DFT-HSE06 predicts that Ga on Al's site next to Si on Al's site in theta-Al2O3 [C2/m] (charge 0, spin 1/2, on the Al site with 4 O at a mean 1.77 Å and the Al site with 4 O at a mean 1.77 Å, about C1 symmetry, nucleus: O with 1 Si at 1.68 Å and 2 Al at 1.90 to 1.95 Å, 1.68 Å from the atom with the most spin) (remark: this charge is never the stable one; the sign means little, as η is near 1) has a ¹⁷O C_Q of 3.91 MHz and an asymmetry parameter η of 1.

ωB97M-V/C-PCM//B3LYP-D4 gives aqueous Si–Si bond cleavage in SiH(SiH3)F-SiH3 (a cluster model of silicon) by H2O with the assistance of H3PO4 (3 further explicit waters, etchant at 1 mol/L, associative path) (remark: this method missed its lab check) a Δ‡G at 25 °C (greatest increase from the reactants or any preceding local minimum) of 117.7 kJ mol⁻¹ and a base-10 logarithm of the per-bond Eyring rate in s⁻¹ at 25 °C and an etchant concentration of 1 mol L⁻¹ of -7.8.